Calculated properties

Within PBEsol, InYSi₂O₇ in C2 is found to have an aggregate shear-wave velocity VS of 3.615 km s⁻¹ and a Debye temperature from elastic constants of 520.0 K.

NbBi₂Li₄SbO₁₂ in Imm2 was studied in r²SCANh, where its calculated bandgap energy equals 1.65 eV.